r²SCAN on HSE06 geometries gives interstitial Ta in β-Si3N4 in P63/m (charge +3, spin 1, about S6 symmetry, nucleus: N with 3 Si at 1.72 to 1.75 Å, 3.25 Å from the atom with the most spin, mean of 6 alike) a ¹⁴N nuclear quadrupole coupling constant of -1.97 MHz and a Voronoi atomic spin population ρ of 0.017 electrons. r²SCAN on HSE06 geometries gives a gallium-on-nitrogen antisite (Ga(N)) in hexagonal gallium(III) nitride (charge +1, spin 3/2, about C3v symmetry, nucleus: N with 4 Ga at 1.92 to 1.96 Å, 3.26 Å from the atom with the most spin, mean of 9 alike) a ¹⁴N nuclear quadrupole coupling constant of 0.45 MHz and a Voronoi atomic spin population ρ of 0.077 electrons.